{"compound": "clean Si0.25Ge0.75(001)-2×1", "system": "band of the antisymmetric Si-H stretch of SiH3 bonded to Si (one mode per cell) at the reacting site after the step Si2H6(g) → Si2H5* + H* (at the two atoms of one dimer (bare Si and bare Si)), 2.5 nm² surface cell", "method": "GGA-PBEsol", "remark": "not checked against measurements; the product may have lower forms; rough, from few k-points", "infrared intensity (per cell, summed over both in-plane directions) [km/mol]": 26}
{"compound": "low-density amorphous InGaZnO4 (4.75 g/cm³)", "system": "Zn atom (bonded to 4 O at 1.91 to 2.02 Å), non-defective cell, melt-quench realization 2", "method": "r2SCAN with semicore states", "remark": "such values missed their lab check; a learned potential made the glass", "quadrupole coupling C_Q of ⁶⁷Zn [MHz]": -22.1}
{"compound": "gas-phase reaction SF3 → SF2 + F", "method": "PBE0-D3(BJ)", "remark": "not checked against measurements", "bond dissociation enthalpy at 298 K [kJ/mol]": 253.6, "reaction entropy at 298 K and 1 bar [J/(mol K)]": 119}
{"compound": "amorphous In-Ga-Zn oxide (In:Ga:Zn = 1:1:4)", "system": "O atom (bonded to 1 In, 1 Ga and 1 Zn; 3.73 Å from the defect) at an O vacancy holding two H (charge +2; as one H on metal and a hydroxyl; the missing O was bonded to 1 Ga and 2 Zn; nearest metals Ga at 1.8 Å, Zn at 1.9 Å, Zn at 2.9 Å, Ga at 3.3 Å and Zn at 3.4 Å)", "method": "r2SCAN meta-GGA", "remark": "such values missed their lab check; a learned potential made the glass", "quadrupole coupling C_Q of ¹⁷O [MHz]": 5.09, "field-gradient asymmetry η": 0.39}
{"compound": "the aqueous oxidation of the Si-Si bond of Si(SiH3)(OH)F-SiH3 (a cluster model of silicon) by H2O2", "system": "3 further explicit waters, etchant at 1 mol/L, multistep oxidation", "method": "LC-ωPBE-D3(BJ)/SMD//B3LYP-D4", "remark": "this method missed its lab check; in ωB97M-V/SMD it lies below a neighboring minimum, so is no barrier from that side", "Gibbs energy of the first transition state relative to the separated reactants (Si-O forms and H transfer, 25 °C) [kJ/mol]": 39.2}
{"compound": "fluorinated α-Al2O3(0001), with 15.3 F per nm²", "system": "reaction Al* + 3 F* + HBr(g) → Al vacancy + AlF2Br(g) + HF(g) at a top Al atom (originally bonded to 3 O and 3 F), 1.37 nm² cell", "method": "RPBE//r2SCAN+rVV10", "remark": "r2SCAN+rVV10 missed its lab check on which materials etch", "overall reaction energy per atom removed [eV]": 2.64}
{"compound": "Mo", "space_group": "Im-3m", "system": "W on Mo's site at the coherent twin boundary on (112)", "method": "RPBE on r2SCAN geometries", "remark": "not checked against measurements", "segregation energy (on the site nearest the fault plane, negative if bound) [eV]": 0.008}
{"compound": "AgSbTe2", "space_group": "P4/mmm", "system": "r2SCAN structure", "method": "PBEsol + Boltzmann transport with a constant mean free path", "remark": "not checked against measurements; without dispersion, so weakly bound layers or chains may lie too far apart; the lattice has imaginary phonons at 295 K in one or more functionals", "transverse orbital magnetoresistance Δρ/ρ (averaged over three axes, with field times mean free path at 100 T nm) [%]": 5.6, "transverse orbital magnetoresistance Δρ/ρ (averaged over three axes, with field times mean free path at 1000 T nm) [%]": 160, "longitudinal orbital magnetoresistance Δρ/ρ (averaged over three axes, with field times mean free path at 100 T nm) [%]": 2.3, "longitudinal orbital magnetoresistance Δρ/ρ (averaged over three axes, with field times mean free path at 1000 T nm) [%]": 43}
{"compound": "diamond cubic Si", "space_group": "Fd-3m", "system": "N on Si's site, charge -1, N relaxed off the site, no free-carrier scattering, 1e20 defects/cm³", "method": "HSE06 (partly with r2SCAN force constants) + T-matrix and Boltzmann transport", "remark": "the same calculation in r2SCAN missed its lab check on dopants that give free carriers; from a small supercell, whose images affect the defect strongly", "reduction of the lattice thermal conductivity at 300 K [%]": 58, "added thermal resistivity at 300 K [m K/kW]": 8.0}
{"compound": "tetragonal WSi2", "space_group": "I4/mmm", "method": "optB88-vdW//rev-vdW-DF2 in VASP", "formation energy [eV per atom]": -0.18, "lab value": "formation enthalpy -22.4 kcal/mol (tetragonal)"}
{"compound": "tungstenite (WS2)", "space_group": "P63/mmc", "system": "tantalum at an interstitial site, Δμ_i = 0 for all elements, relative to the elemental phases", "method": "r2SCAN+rVV10 with HSE06 band edges", "remark": "a lower state may be missing; not checked against measurements", "formation energy with Fermi level in mid gap [eV]": 4.41, "most stable charge with Fermi level in mid gap [e]": 2}
{"compound": "amorphous SiO2 with 4.1 OH/nm²", "system": "(cyclopentadienyl)trimethoxohafnium adsorbed, surface cell area 1.45 nm²", "method": "transition-state theory on HSE06-D3(BJ)//r2SCAN+rVV10", "remark": "not checked against measurements; one patch of a glass that a learned potential made; the slab has a lower form", "Arrhenius activation energy of molecular desorption (250 °C) [eV]": 1.48, "log10 of the rate constant of molecular desorption in s⁻¹ (150 °C)": 4.4, "log10 of the rate constant of molecular desorption in s⁻¹ (250 °C)": 7.8, "log10 of the rate constant of molecular desorption in s⁻¹ (350 °C)": 10.1, "log10 of the rate constant of molecular desorption in s⁻¹ (450 °C)": 11.8}
{"compound": "free pair of neutral rubidium and zirconium atoms", "system": "lowest-lying state found, measured from the free-atom dissociation limit", "method": "scalar-relativistic r2SCAN", "remark": "not checked against measurements; r2SCAN's free Zr atom has a configuration that isn't the lowest in CCSD(T)", "interaction energy (3 Å apart) [eV]": -0.375}
{"compound": "the gas-phase silylation Ru(Me-amd)2(CO)2 + SiH4 → Ru(Me-amd)(SiH3)(CO)2 + HMe-amd", "system": "HMe-amd: N,N'-dimethylacetamidine, Me-amd: N,N'-dimethylacetamidinate", "method": "ωB97X-D3(BJ)", "H-N distance (new bond in the second product) [Å]": 1.00, "H-N Mayer bond order (new bond in the second product)": 0.97}
{"compound": "a parallel bilayer of PtS2 on HfS2 in AbC AbC stacking", "system": "sites lettered from the bottom, anions in capitals, strained to a common lattice", "method": "optB86b-vdW", "remark": "not checked against measurements; sensitive to the choice of valence shells", "interlayer spacing between the facing atomic planes [Å]": 2.837}
{"compound": "V_O–2H complex near the a-SiO2/a-InGaZnO4 interface in model 2", "system": "a-SiO2 side of interface 1, d = 1.7 Å", "method": "HISS", "remark": "one site in one model; a metastable level in HSE06; the passivant doesn't stay bonded at the defect; includes a wider rearrangement of the stack; its depth differs with its charge; the same calculation in HSE06 missed its lab check", "transition level above valence band of amorphous InGaZnO4 (+3/+2) [eV]": 0.81, "transition level above valence band of amorphous InGaZnO4 (+2/0) [eV]": 2.50}